ordered Hf<sub>0.5</sub>Zr<sub>0.5</sub>O<sub>2</sub> [Pc]; DFT-PBEsol; mean distance from the Zr site to its 5 nearest neighbours: 2.115 Å